Q: What does r2SCAN give for tetragonal TaTiNbAu (space group P4mm, #99) (on the lattice of HfTiNbAu) (remark: without LO-TO splitting)?
A: The highest phonon wavenumber at q = 0 (without LO–TO splitting) is 237 cm⁻¹.

Task: estimate the r2SCAN result for tetragonal Pt₂NiGa (space group P4/mmm, #123) (+2.25% shear strain between [001] and [100]) (remark: without LO-TO splitting).
Answer: highest phonon wavenumber at q = 0 (without LO–TO splitting) 232 cm⁻¹

Task: estimate the rVV10 result for ZrHf2Se4Te2 (space group P3m1) (on the lattice of ZrPt2Se4Te2) (remark: without LO-TO splitting).
Answer: highest phonon wavenumber at q = 0 (without LO–TO splitting) 233 cm⁻¹

Q: What does MEAM (force field) give for D022 VNi3 (space group I4/mmm) (-1.5% biaxial strain in the (001) plane) (remark: without LO-TO splitting)?
A: The highest phonon wavenumber at q = 0 (without LO–TO splitting) is 434 cm⁻¹.